Formula  Space group  Case  Theory  Remark  Result
Ir₂Pd₂CoNi₃Si₄  Fmm2, orthorhombic  Fmm2-type ordering  r2SCAN  -  density of states within about 0.4 eV of the Fermi level 0.491 states/eV per atom
Fe7Pt  Pmmm  -  HSE06  -  density of states within about 0.2 eV of the Fermi level 0.357 states/eV per atom; spin polarisation near the Fermi level -38.14 %; shear modulus (Hill average) 31.24 GPa; Young's modulus (Hill average) 87.82 GPa; largest spin moment on one atom 3.305 μB; Poisson's ratio (Hill average) 0.406
intermetallic FeCoNi₂  I4/mmm, tetragonal  (001) in-plane biaxial strain of -1.2%  EAM (force field)  -  energy relative to the unstrained cell 1.403 meV/atom; mean in-plane stress, positive in tension -1.829 GPa
GeSi₁₀C₅  P3m1, trigonal  -  r2SCAN  -  lattice constant a 3.416 Å; lattice constant c 23.02 Å; density 2.951 g/cm³; mean distance to the nearest neighbour 1.994 Å; shortest distance from Ge to its first shell of neighbours 2.082 Å; longest distance from Ge to its first shell of neighbours 2.082 Å
WMo  Fd-3m  -  rev-vdW-DF2  -  bulk modulus 289 GPa
YSb₂O₄Cl  P4/mmm, tetragonal  -  r2SCAN  -  formation energy -2.26 eV/atom
Ge₇Si₂C  R3m, rhombohedral  12 GPa  HLE17  -  theoretical band gap 0.00 eV
intermetallic CrCo₄Ga₃  Pmmm, orthorhombic  -  MACE-MPA-0 (machine-learned potential)  -  bulk modulus 176 GPa
RaAgSF  P4/nmm, tetragonal  [001] axis strained by +3%, remaining dimensions unchanged  HSEsol  -  theoretical smallest direct gap 2.043 eV
Sc₄GeSe₃  P2/c, monoclinic  -  r2SCAN-L  -  density of states within about 0.4 eV of the Fermi level 0.463 states/eV per atom
MgV2TaO6  R3  -  CHGNet 0.3.0 (machine-learned potential)  without LO-TO splitting  highest zone-center phonon frequency 597 cm-1
nickel molybdenum oxide (NiMoO₄)  Cmcm, orthorhombic  parallel spins  rVV10+U  -  volume 12.9 Å³/atom